{"formula": "C10H20N4O6", "sg": "#14", "xc": "r2SCAN+rVV10", "⟨q_Bader⟩(C) [e]": 0.86, "⟨q_Bader⟩(H) [e]": 0.21, "⟨q_Bader⟩(O) [e]": -1.26, "⟨q_Bader⟩(N) [e]": -1.30}
{"formula": "VSc2ZnO6", "sg": "#1", "xc": "r2SCAN+U", "C24 [GPa]": 20.5, "C25 [GPa]": -16.8, "C26 [GPa]": 0.4, "C34 [GPa]": 6.3, "C35 [GPa]": -16.3, "C36 [GPa]": -2.4}